Compound & Symmetry & Case & Functional & Remark & Formation enthalpy [eV per atom] \\
\hline
LiAgBi$_{2}$Se$_{4}$ & P2/m & - & PBEsol & - & -0.49 \\
NiSi2P3 & Cm & Cm order & BEEF-vdW & - & -0.21 \\
Ag4Ga4S6TeSe & P1 & - & PBEsol & - & -0.46 \\
B$_{6}$P$_{3}$AsSb$_{2}$ & P3m1 & - & GAM & - & 0.17 \\
Ti3GaC2 & P63/mmc & - & PBEsol & - & -0.89 \\
Rh$_{2}$Cu$_{2}$Zn & R-3m & - & r2SCAN+rVV10 & - & 0.00 \\
Ta$_{2}$WS$_{2}$Se$_{4}$ & P3m1 & - & HSE06+D3(BJ) & doubtful: it includes the strain energy of another functional's geometry & -0.87 \\
ZnAuAg3 & P1 & - & r²SCAN & - & -0.05 \\
C26H12Cl4GaS14 & P21/m & - & rVV10 & - & -0.08 \\
RhCo3Ni2Cu6 & I4/mmm & - & PBEsol & - & 0.16 \\
CoNi$_{6}$Cu$_{5}$ & Immm & - & SevenNet-l3i5 (machine-learned potential) & - & 0.03 \\
V$_{3}$PbC & Cmcm & - & TM & doubtful: it includes the strain energy of another functional's geometry & -0.17 \\
BaScB$_{2}$O$_{6}$ & R-3 & - & r²SCAN & - & -2.95 \\
CaMgSc$_{8}$Cd$_{2}$Zn$_{4}$ & P2/m & - & MACE-MPA-0 (machine-learned potential) & - & -0.17 \\
KTlI$_{2}$ & R-3m & - & RPA@r2SCAN & - & -1.35 \\
MgScGa$_{6}$ & P4/mmm & - & SOGGA11 & - & -0.27 \\
BeHg$_{2}$SSe$_{2}$ & Cmc2$_{1}$ & - & PET-MAD-S 1.6 (machine-learned potential) & - & -0.51 \\
ordered Sr$_{0.5}$Ca$_{0.5}$RhO$_{3}$ & C2/m & - & HSE06 & - & -1.69 \\
V$_{2}$MoTiN$_{4}$ & P-6m2 & - & RPA@r2SCAN & - & -1.00 \\
PdAu$_{2}$ & C2/m & - & MACE-MPA-0 (machine-learned potential) & - & -0.08 \\
LaTa$_{2}$Si$_{2}$C & P4/mmm & - & vdW-DF2 & - & -0.49 \\
WFe$_{2}$Ni & P4/mmm & - & LDA & doubtful: it includes the strain energy of another functional's geometry & -0.11 \\
ordered AuCd$_{0.5}$Zn$_{0.5}$ & P4/mmm & starting from the P4/mmm structure & RPA@r2SCAN & - & -0.24 \\
Tl$_{2}$SnSe$_{3}$ & P-1 & - & PBEsol & - & -0.34 \\